First-principles data

beta-Ga2O3, C atom occupying an O lattice site adjacent to an O monovacancy (C_O–V_O), on the O site with 4 Ga neighbours at a mean 2.01 Å and the O site with 3 Ga neighbours at a mean 1.87 Å, net spin 1 μB at charge -1 and 0 μB at charge -2, in a metastable form at charge -1 | r2SCAN (remark: one charge is never the lowest (negative U); such energies were too low in their lab check) | vertical photoionisation energy for electron release from charge state -2: 1.65 eV
HfO2 (hafnium oxide) [Pca21], Si atom occupying a Hf lattice site adjacent to a Si atom occupying a Hf lattice site (Si_Hf–Si_Hf), charge -1, spin 1/2, about C1 symmetry, nucleus: O with 2 Si at 1.69 to 1.81 Å and 1 Hf at 2.53 Å, 1.69 Å from the atom with the most spin | r²SCAN on HSE06 geometries (remark: this charge is never the stable one; the electron may be partly the host's own; the sign means little, as η is near 1) | ¹⁷O quadrupolar coupling constant CQ: -4.95 MHz
amorphous oxide with a metal composition of In:Ga:Zn = 5:1:6, H atom (neighbours Zn at 1.63 Å (which has 3 O), Zn at 1.65 Å (3 O); nearest O at 2.89 and 2.91 Å) at an O vacancy holding one H (charge -1; as H on metal; the missing O was bonded to 1 In and 2 Zn; nearest metals Zn at 1.9 Å, Zn at 2.0 Å, In at 2.4 Å, In at 2.7 Å and Zn at 2.8 Å) | LAK on r²SCAN geometries (remark: such values missed their lab check, which had only other elements; a learned potential made the glass; metals trap two of the electrons, and in HSE06 such forms are almost never as stable as charge +1) | ²H C_Q: 0.087 MHz | EFG asymmetry parameter η: 0.22
As2Se3 [C2/m], Ag atom occupying an As lattice site (Ag_As), on the 4i site with 6 Se neighbours at a mean 2.68 Å, with the pure elements as reservoirs | rev-vdW-DF2 with HSE06 band edges (remark: not checked against measurements) | ΔHf (EF = E_VBM + Eg/2): 0.87 eV | lowest-formation-energy charge state at midgap: -2 e
CHNC* dissociation into CH* and CN* on the Al/Ru-terminated RuAl(110) surface | r²SCAN+rVV10//rev-vdW-DF2 (remark: the same calculation in rev-vdW-DF2 missed its lab check; the slab's lower magnetic state isn't used) | activation energy (Ea) relative to the adsorbed reactant state: 0.24 eV
(101) surface of α-cristobalite SiO2 with 4.9 Q³ silanols/nm², band of the O-C stretch of CH3 bonded to O (mixed with the Hf-O stretch of O bonded to C and Hf; the highest in wavenumber of 3 such; one mode per cell) at the reacting site before the step O-Hf(OMe)3* + H2O → O-Hf(OH)(OMe)2* + MeOH (earlier: Hf(OMe)4 monomer binds at O-H and loses OMe as MeOH), 1.6 nm² cell | rev-vdW-DF2 (remark: such values missed their lab check in r2SCAN+rVV10) | harmonic normal-mode frequency: 1174 cm⁻¹
3C-CSi [F-43m], C on the Si site adjacent to a N atom occupying a C lattice site (C_Si–N_C), 3C polytype, charge 0, spin 1/2, about C3v symmetry, nucleus: C with 4 Si at 1.87 to 1.89 Å, 3.55 Å from the atom with the most spin, mean of 3 alike | HSE06 | isotropic ¹³C hyperfine coupling constant: 8.97 MHz | ¹³C anisotropic hyperfine parameter b (A∥ = a + 2b): 0.22 MHz | local spin population from Voronoi analysis: 0.001 electrons | local s-channel spin population (PAW-sphere projection): 0.001 electrons
GaN (gallium nitride), Be atom occupying a Ga lattice site adjacent to a Si atom occupying a Ga lattice site (Be_Ga–Si_Ga), charge 0 | r2SCAN | QTAIM charge of a single N atom 1.0 Å away from the defect centre: -1.96 e | QTAIM charge of a single N atom 2.0 Å away from the defect centre: -1.74 e | average partial charge from Bader analysis of 2 nitrogen atoms 2.4 Å away from the defect center: -1.86 e | average partial charge from Bader analysis of 4 gallium atoms 2.7 Å away from the defect center: 1.61 e | average partial charge from Bader analysis of 2 nitrogen atoms 2.9 Å away from the defect center: -1.74 e | QTAIM charge of a single N atom 3.3 Å away from the defect centre: -1.85 e